Compound  Space group  System  Theory  Remark  Result
Sc4CP2(010) slab  Pbam  5.2-Å-thick slab  HSE06 hybrid DFT  -  work function φ 2.97 eV
Ba2AgZn3Sb4  C222  Sn at the Sb position (SnSb) (site 1 of 3), 1 of 12 replaced  PET-OMAD-S (machine-learned potential)  doubtful  substitutional energy 0.11 eV
ScRh4Ga3  R-3m  -  r²SCAN+SOC  -  DOS near E_F (about ±0.2 eV) 0.282 states/eV per atom
In2MnTeO8  Cmmm  Tl substituting for In, 25% Tl  r²SCAN+rVV10  -  net spin magnetisation per cell 6 μ_B; largest on-site spin moment 2.646 μ_B
BaScAgS2Se  Cmcm  -  HSE06 hybrid DFT  -  calculated smallest direct gap 2.089 eV
Sr2MgRh4As3  C222  Sn substituting for As (4-fold site), 1 in 9  r²SCAN+SOC  -  DOS near E_F (about ±0.4 eV) 0.457 states/eV per atom
Ni3Ag3Sn2(11-20) slab  R-3m  8.7-Å-thick slab  r2SCAN meta-GGA  -  surface energy σ 1.05 J/m2
YMnCrSi2  I-4m2  -  MS1  -  DOS near E_F (about ±0.4 eV) 0.450 states/eV per atom; spin polarisation in the vicinity of the Fermi level 9.66 %; largest on-site spin moment 3.393 μ_B
WRhPt14  P4/mmm  neutral antisite W on the Pt sublattice (WPt) (site 2 of 5), 32-atom supercell, referenced to the pure elements  TPSS  doubtful: it includes the strain energy of another functional's geometry  formation energy -0.14 eV
PtAu4  I4/m  neutral Pt interstitial, 30-atom cell, Pt-rich  SevenNet-l3i5 (machine-learned potential)  -  formation energy 3.14 eV
ordered Sr0.5Ca0.5Ga  Amm2  -  DFT (PBEsol)  -  average volume per atom 27.2 Å^3/atom
Sc2TiZnN  P2/m  -  DFT (PBEsol)  -  DOS near E_F (about ±0.4 eV) 0.593 states/eV per atom
Sn3Ge9Si2  P1  neutral missing Ge atom (VGe) (site 4 of 9), 28-atom supercell, referenced to the pure elements  r2SCAN meta-GGA  -  formation energy 2.35 eV
BaAlSiF  P4/nmm  neutral missing Ba atom (VBa), 32-atom supercell, referenced to the pure elements  vdW-DF2  doubtful  formation energy 4.18 eV
Ba2NiF6  P-3m1  -  PET-OMat-S (machine-learned potential)  -  elastic constant C44 29.56 GPa; VRH Poisson's ratio 0.307; longitudinal sound velocity v_l (polycrystalline) 4.485 km/s; polycrystalline transverse sound velocity 2.366 km/s; θ_D^el 319.5 K
copper (Cu)  -  substitutional As impurity (AsCu), 1 of 27 replaced  r²SCAN+SOC  doubtful: it includes the strain energy of another functional's geometry  substitutional energy 0.33 eV